{"compound": "Σ9 (114)[1-10] symmetric tilt grain boundary in rock-salt HfN", "method": "r2SCAN meta-GGA", "remark": "not checked against measurements", "grain boundary energy [J/m²]": 1.788, "excess volume per area [Å]": 0.92}
{"compound": "gaseous Sn(NEtMe)⁻", "system": "anion of: (ethylmethylamido)tin", "method": "ωB97M-V//ωB97X-D3(BJ)", "ground-state spin multiplicity": 3}
{"compound": "free-standing (-111) slab of monoclinic (P21/c) HfO2 with 6 cation layers", "system": "bare, defects per 44 Å²: 2 Sm on Hf and 1 V_O, dopant position: cation layer 2 (surface = 1)", "method": "r2SCAN on r2SCAN+rVV10 geometries", "remark": "not checked against measurements", "solution energy (taking up bixbyite Sm2O3 and giving off monoclinic HfO2) [eV per Sm]": 0.557, "change on doping in the vacuum-level step (face near the dopants minus far face) [eV]": 0.03}
{"compound": "SiF4(ads) on clean Pt(111)", "system": "adsorbed as the whole molecule, 0.94 per square nanometre", "method": "r2SCAN+rVV10", "remark": "this method missed its lab check", "adsorption energy (negative if bound) [eV]": -0.35}
{"compound": "the aqueous cleavage of the Si-N bond of Si(NHSiH3)3-NH2 (a cluster model of silicon nitride) by water (helped by HF)", "system": "3 further explicit waters, etchant at 1 mol/L, an alternative to the lowest path found, associative path", "method": "r2SCAN-D4/SMD//B3LYP-D4", "remark": "this method missed its lab check; ωB97M-V's Si-N barriers are far below those from measured etch rates", "Gibbs energy barrier at 25 °C (largest rise from the reactants or any minimum reached first) [kJ/mol]": 86.8}
{"compound": "Mg at the Cu(111)/bilayer graphene coincidence interface", "system": "most stable site, one solute atom per 0.66 nm², matched at 12:13 surface cells, rotated by 16.1°, graphene strained by -1.5% and -1.5%", "method": "r2SCAN+rVV10", "remark": "an idealized interface, with no sites tried inside the graphene", "shortest Mg-Cu distance from the solute [Å]": 2.62, "shortest Mg-C distance from the solute [Å]": 2.81, "Bader charge of the Mg solute [e]": 1.55, "Voronoi volume of the Mg solute [Å³]": 16.0}
{"compound": "Be + Hg system (two neutral atoms in free space)", "system": "lowest-lying state found, classical elastic scattering, repulsive part of the interaction, vs. relative kinetic energy", "method": "scalar-relativistic Hartree-Fock", "remark": "not checked against measurements", "momentum-transfer cross section (at 100 eV) [Å²]": 2.64, "momentum-transfer cross section (at 300 eV) [Å²]": 1.47, "momentum-transfer cross section (at 1000 eV) [Å²]": 0.672, "momentum-transfer cross section (at 3000 eV) [Å²]": 0.295}
{"compound": "zinc blende Si0.5Ge0.5", "space_group": "F-43m", "system": "Co incorporated on the Si sublattice, ordered alloy, lowest-energy configuration for each charge state", "method": "HSE06 hybrid DFT", "remark": "not checked against measurements", "transition level above valence band (0/-1) [eV]": 0.33, "pressure coefficient of the transition level's height above the valence band (0/-1) [meV/GPa]": 7, "pressure coefficient of the transition level's depth below the conduction band (0/-1) [meV/GPa]": -24}